mBEEF run on BaZrN₂ (space group I-42d) (remark: doubtful: it includes the strain energy of another functional's geometry) finished: ΔE_f = -1.47 eV/atom
MS-B86bl run on NaLiZnTe₂ (space group P3m1) (remark: doubtful: it includes the strain energy of another functional's geometry) finished: ΔE_f = -0.78 eV/atom
vdW-DF3-opt1 run on AgSbSe₃ (space group C2/m) (remark: doubtful: it includes the strain energy of another functional's geometry) finished: ΔE_f = -0.08 eV/atom
PET-OMat-S+D3(BJ) (machine-learned potential) run on TiSn₄S₉Se (space group Cm) finished: ΔE_f = -0.66 eV/atom
rVV10 run on Hf₂TaSe₆ (space group C2/m), sheet, 1 layer thick finished: ΔE_f = -0.96 eV/atom
PBEsol run on K2YO6I (space group Fm-3m) finished: ΔE_f = -1.82 eV/atom
LDA run on TiMnIrZn (space group F-43m) (remark: doubtful: it includes the strain energy of another functional's geometry) finished: ΔE_f = -0.29 eV/atom
rVV10 run on Ge6SnSe8 (space group R-3) finished: ΔE_f = -0.21 eV/atom
HSE06 run on YAg₈ (space group I4/mmm) (remark: doubtful: it includes the strain energy of another functional's geometry) finished: ΔE_f = -0.05 eV/atom
PBEsol+SOC run on FrK₂F₃ (space group P-3m1) (remark: doubtful: it includes the strain energy of another functional's geometry) finished: ΔE_f = -2.64 eV/atom
HSE06 run on Sc₃PdAg₂ (space group P4/mmm) (remark: doubtful: it includes the strain energy of another functional's geometry) finished: ΔE_f = -0.54 eV/atom
HSE06 run on Rh2O3(II)-type Ga₂O₃ finished: ΔE_f = -1.87 eV/atom [experimental value: Ga2O3 (C2/m): formation enthalpy -259.9 kcal/mol (298 K)]
r2SCAN+rVV10 run on Co₄GaSe₈ (space group F-43m) finished: ΔE_f = -0.40 eV/atom
HSE06 run on Ag₂ZnAsSe₄ (space group I-4) (remark: doubtful: it includes the strain energy of another functional's geometry) finished: ΔE_f = -0.24 eV/atom
r2SCAN+rVV10 run on Ag₂TcBr₆ (space group R-3) finished: ΔE_f = -0.60 eV/atom
r2SCAN+rVV10 run on Rh₃CoNi₁₂ (space group P4/mmm) (remark: doubtful: it includes the strain energy of another functional's geometry) finished: ΔE_f = 0.02 eV/atom